Calculated properties

* ZrAlGa$_2$ [P4/mmm]: r2SCAN meta-GGA (remark: without LO-TO splitting) top zone-centre optical mode 295 1/cm